NaGaS2 in I-42d was studied in r²SCAN, where its shear modulus equals 13 GPa and its Young's modulus equals 35 GPa. Within r²SCAN, half-Heusler LiInSn is found to have a shear modulus of 24 GPa and a Young's modulus of 59 GPa. La4SiO2 in Cmcm was studied in r²SCAN, where its shear modulus equals 41.7 GPa and its Young's modulus equals 107 GPa. Within r²SCAN, MnGa2Al6 in P-62m is found to have a shear modulus of 34 GPa and a Young's modulus of 90 GPa. Ge3Te2I2 in R-3m was studied in r2SCAN+rVV10, where its shear modulus equals 18 GPa and its Young's modulus equals 44.9 GPa. Within r²SCAN, Nb4CrSi3 in I4/mcm is found to have a shear modulus of 114 GPa and a Young's modulus of 284 GPa. Within r2SCAN+U, NiPdF6 in R-3 is found to have a shear modulus of 35 GPa and a Young's modulus of 85 GPa. Within r2SCAN+rVV10, GaGe2Sb in I-42d is found to have a shear modulus of 40 GPa and a Young's modulus of 98 GPa. sodium yttrium molybdate in I-4 was studied in r²SCAN, where its shear modulus equals 40 GPa and its Young's modulus equals 104 GPa. BaRu6Rh6Si6 in R-3m (no spin) was studied in r²SCAN, where its shear modulus equals 67.2 GPa and its Young's modulus equals 178 GPa. Cu2ZnCl4 in I-42m was studied in r²SCAN, where its shear modulus equals 10 GPa and its Young's modulus equals 26 GPa. Ag2HgSiSeS3 in P1 (spin polarization neglected) was studied in r²SCAN, where its shear modulus equals 14.5 GPa and its Young's modulus equals 38.7 GPa.